When TaVB3 [Cmcm] is calculated with r2SCAN+SOC (remark: doubtful: it includes the strain energy of another functional's geometry), the formation enthalpy is -0.81 eV/atom.